DFT results

ordered Na1.5Li0.5PuSe3 (C2/m)
functional: r2SCAN+rVV10
electrons per atom (filled shells, Pu 6d): 2.4
electrons per atom (filled shells, Pu 5f): 5.1
band centre from the valence band top (filled shells, Pu 5f): -1.35 eV
electrons per atom (filled shells, Se 4p): 4.7
band centre from the valence band top (filled shells, Se 4p): -1.73 eV

Zr4AuN2 (Cmcm)
functional: DFT-r2SCAN
electrons per atom (filled shells, Zr 4d): 2.8
band centre from the Fermi level (filled shells, Zr 4d): -2.52 eV
electrons per atom (filled shells, Au 5d): 9.4
band centre from the Fermi level (filled shells, Au 5d): -5.51 eV
electrons per atom (filled shells, N 2p): 4.1
band centre from the Fermi level (filled shells, N 2p): -4.70 eV

La5Pb4 (Pnma)
functional: DFT-r2SCAN
electrons per atom (filled shells, Pb 6p): 2.9
band centre from the Fermi level (filled shells, Pb 6p): -1.52 eV

MgPd2Sb (P63/mmc)
functional: DFT-r2SCAN
electrons per atom (filled shells, Pd 4d): 9.5
band centre from the Fermi level (filled shells, Pd 4d): -3.24 eV
electrons per atom (filled shells, Sb 5s): 1.7
band centre from the Fermi level (filled shells, Sb 5s): -9.90 eV
electrons per atom (filled shells, Sb 5p): 3.7
band centre from the Fermi level (filled shells, Sb 5p): -3.83 eV